Calculated properties

At the r2SCAN+rVV10 level, Ta0.54Mg0.37Hf0.09O1.9 glass (remark: a learned potential made the glass; this method failed its lab check; its conductivities tend to be low) shows a thermal conductivity at 300 K from Allen-Feldman theory of 0.789 W/(m·K) and a thermal diffusivity α at 300 K of 0.323 mm²/s.
At the r2SCAN+rVV10 level, Ga0.28As0.36Se0.36 glass (remark: a learned potential made the glass; this method failed its lab check; its conductivities tend to be low) shows a thermal conductivity at 300 K from Allen-Feldman theory of 0.217 W/(m·K) and a thermal diffusivity α at 300 K of 0.141 mm²/s.
At the r2SCAN+rVV10 level, W0.4Pb0.36Te0.24O2.04 glass (remark: a learned potential made the glass; this method failed its lab check; its conductivities tend to be low) shows a thermal conductivity at 300 K from Allen-Feldman theory of 0.398 W/(m·K) and a thermal diffusivity α at 300 K of 0.202 mm²/s.
According to r2SCAN+rVV10, amorphous Hf61Ta31Ba8 oxide (remark: a learned potential made the glass; this method failed its lab check; its conductivities tend to be low) has a thermal conductivity at 300 K from Allen-Feldman theory of 0.735 W/(m·K) and a thermal diffusivity α at 300 K of 0.308 mm²/s.
At the r2SCAN+rVV10 level, amorphous Ge30Si30Se40 (remark: a learned potential made the glass; this method failed its lab check; its conductivities tend to be low) shows a thermal conductivity at 300 K from Allen-Feldman theory of 0.214 W/(m·K) and a thermal diffusivity α at 300 K of 0.148 mm²/s.
At the r2SCAN+rVV10 level, In0.15Ge0.21Te0.64 glass (remark: a learned potential made the glass; this method failed its lab check; its conductivities tend to be low) shows a thermal conductivity at 300 K from Allen-Feldman theory of 0.138 W/(m·K) and a thermal diffusivity α at 300 K of 0.115 mm²/s.
According to r2SCAN+rVV10, HfZrSiAlOxNy glass (Hf:Zr:Si:Al = 45:23:18:14, O:N = 77:23) (remark: a learned potential made the glass; this method failed its lab check; its conductivities tend to be low) has a thermal conductivity at 300 K from Allen-Feldman theory of 0.799 W/(m·K) and a thermal diffusivity α at 300 K of 0.333 mm²/s.
According to r2SCAN+rVV10, Nb0.45Hf0.44Ta0.11O2.28 glass (remark: a learned potential made the glass; this method failed its lab check; its conductivities tend to be low) has a thermal conductivity at 300 K from Allen-Feldman theory of 0.759 W/(m·K) and a thermal diffusivity α at 300 K of 0.321 mm²/s.
According to r2SCAN+rVV10, Ti0.42Ta0.4Si0.11Ba0.07O2.13 glass (remark: a learned potential made the glass; this method failed its lab check; its conductivities tend to be low) has a thermal conductivity at 300 K from Allen-Feldman theory of 0.750 W/(m·K) and a thermal diffusivity α at 300 K of 0.331 mm²/s.
At the r2SCAN+rVV10 level, Hf0.82Sc0.13Mg0.05O1.885 glass (remark: a learned potential made the glass; this method failed its lab check; its conductivities tend to be low) shows a thermal conductivity at 300 K from Allen-Feldman theory of 0.860 W/(m·K) and a thermal diffusivity α at 300 K of 0.333 mm²/s.
At the r2SCAN+rVV10 level, Si0.77Sr0.23O1.77 glass (remark: a learned potential made the glass; the cells have voids; this method failed its lab check; its conductivities tend to be low) shows a thermal conductivity at 300 K from Allen-Feldman theory of 0.723 W/(m·K) and a thermal diffusivity α at 300 K of 0.406 mm²/s.
At the r2SCAN+rVV10 level, amorphous Si37Ti32Nb31 oxide (remark: a learned potential made the glass; this method failed its lab check; its conductivities tend to be low) shows a thermal conductivity at 300 K from Allen-Feldman theory of 0.846 W/(m·K) and a thermal diffusivity α at 300 K of 0.411 mm²/s.
According to r2SCAN+rVV10, Si–B–H glass (9 at.% Si, 58 at.% B and 33 at.% H, ρ = 1.526 g/cm³) (remark: a learned potential made the glass; this method failed its lab check; its conductivities tend to be low) has a thermal conductivity at 300 K from Allen-Feldman theory of 0.404 W/(m·K) and a thermal diffusivity α at 300 K of 0.221 mm²/s.
According to r2SCAN+rVV10, Ge0.38As0.07Se0.55 glass (remark: a learned potential made the glass; this method failed its lab check; its conductivities tend to be low) has a thermal conductivity at 300 K from Allen-Feldman theory of 0.181 W/(m·K) and a thermal diffusivity α at 300 K of 0.129 mm²/s.
At the r2SCAN+rVV10 level, Si glass (ρ = 2.332 g/cm³) (remark: a learned potential made the glass; this method failed its lab check; its conductivities tend to be low) shows a thermal conductivity at 300 K from Allen-Feldman theory of 0.909 W/(m·K) and a thermal diffusivity α at 300 K of 0.542 mm²/s.
At the r2SCAN+rVV10 level, Zn0.56Ge0.3Sn0.14O1.44 glass (remark: a learned potential made the glass; this method failed its lab check; its conductivities tend to be low) shows a thermal conductivity at 300 K from Allen-Feldman theory of 0.746 W/(m·K) and a thermal diffusivity α at 300 K of 0.293 mm²/s.
According to r2SCAN+rVV10, Sn0.52In0.2W0.18Zn0.1O1.98 glass (remark: a learned potential made the glass; this method failed its lab check; its conductivities tend to be low) has a thermal conductivity at 300 K from Allen-Feldman theory of 0.676 W/(m·K) and a thermal diffusivity α at 300 K of 0.287 mm²/s.
At the r2SCAN+rVV10 level, Y0.45Ta0.24Ti0.22Sc0.09O1.85 glass (remark: a learned potential made the glass; this method failed its lab check; its conductivities tend to be low) shows a thermal conductivity at 300 K from Allen-Feldman theory of 0.880 W/(m·K) and a thermal diffusivity α at 300 K of 0.359 mm²/s.
At the r2SCAN+rVV10 level, Ge0.35Te0.65 glass (remark: a learned potential made the glass; this method failed its lab check; its conductivities tend to be low) shows a thermal conductivity at 300 K from Allen-Feldman theory of 0.141 W/(m·K) and a thermal diffusivity α at 300 K of 0.116 mm²/s.
According to r2SCAN+rVV10, HfSiOxNy glass (Hf:Si = 87:13, O:N = 93:7) (remark: a learned potential made the glass; this method failed its lab check; its conductivities tend to be low) has a thermal conductivity at 300 K from Allen-Feldman theory of 0.781 W/(m·K) and a thermal diffusivity α at 300 K of 0.316 mm²/s.
According to r2SCAN+rVV10, Ge0.15S0.85 glass (remark: a learned potential made the glass; this method failed its lab check; its conductivities tend to be low) has a thermal conductivity at 300 K from Allen-Feldman theory of 0.161 W/(m·K) and a thermal diffusivity α at 300 K of 0.122 mm²/s.
At the r2SCAN+rVV10 level, Nb0.59Ti0.18Ba0.13Si0.1O2.165 glass (remark: a learned potential made the glass; this method failed its lab check; its conductivities tend to be low) shows a thermal conductivity at 300 K from Allen-Feldman theory of 0.730 W/(m·K) and a thermal diffusivity α at 300 K of 0.347 mm²/s.
At the r2SCAN+rVV10 level, amorphous Si57Hf29Pb14 oxide (remark: a learned potential made the glass; this method failed its lab check; its conductivities tend to be low) shows a thermal conductivity at 300 K from Allen-Feldman theory of 0.529 W/(m·K) and a thermal diffusivity α at 300 K of 0.277 mm²/s.
At the r2SCAN+rVV10 level, Al0.5N0.5 glass (remark: a learned potential made the glass; this method failed its lab check; its conductivities tend to be low) shows a thermal conductivity at 300 K from Allen-Feldman theory of 1.67 W/(m·K) and a thermal diffusivity α at 300 K of 0.716 mm²/s.
According to r2SCAN+rVV10, B0.54N0.46 glass (ρ = 2.151 g/cm³) (remark: a learned potential made the glass; this method failed its lab check; its conductivities tend to be low) has a thermal conductivity at 300 K from Allen-Feldman theory of 1.46 W/(m·K) and a thermal diffusivity α at 300 K of 0.774 mm²/s.
According to r2SCAN+rVV10, In0.79Zn0.11Al0.1O1.445 glass (remark: a learned potential made the glass; this method failed its lab check; its conductivities tend to be low) has a thermal conductivity at 300 K from Allen-Feldman theory of 0.773 W/(m·K) and a thermal diffusivity α at 300 K of 0.307 mm²/s.
At the r2SCAN+rVV10 level, Ge0.15P0.1Te0.35Se0.4 glass (remark: a learned potential made the glass; this method failed its lab check; its conductivities tend to be low) shows a thermal conductivity at 300 K from Allen-Feldman theory of 0.123 W/(m·K) and a thermal diffusivity α at 300 K of 0.101 mm²/s.
According to r2SCAN+rVV10, B–N–H glass (46 at.% B, 46 at.% N and 8 at.% H, ρ = 2.595 g/cm³) (remark: a learned potential made the glass; this method failed its lab check; its conductivities tend to be low) has a thermal conductivity at 300 K from Allen-Feldman theory of 1.73 W/(m·K) and a thermal diffusivity α at 300 K of 0.779 mm²/s.
According to r2SCAN+rVV10, SiAlOxNy glass (Si:Al = 95:5, O:N = 48:52) (remark: a learned potential made the glass; this method failed its lab check; its conductivities tend to be low) has a thermal conductivity at 300 K from Allen-Feldman theory of 1.15 W/(m·K) and a thermal diffusivity α at 300 K of 0.592 mm²/s.
At the r2SCAN+rVV10 level, amorphous B75N15Si10 at 2.677 g/cm³ (remark: a learned potential made the glass; this method failed its lab check; its conductivities tend to be low) shows a thermal conductivity at 300 K from Allen-Feldman theory of 1.43 W/(m·K) and a thermal diffusivity α at 300 K of 0.555 mm²/s.
At the r2SCAN+rVV10 level, amorphous Zn79Si21 oxide (remark: a learned potential made the glass; this method failed its lab check; its conductivities tend to be low) shows a thermal conductivity at 300 K from Allen-Feldman theory of 0.674 W/(m·K) and a thermal diffusivity α at 300 K of 0.268 mm²/s.
According to r2SCAN+rVV10, Al0.56Hf0.44O1.72 glass (remark: a learned potential made the glass; this method failed its lab check; its conductivities tend to be low) has a thermal conductivity at 300 K from Allen-Feldman theory of 0.949 W/(m·K) and a thermal diffusivity α at 300 K of 0.374 mm²/s.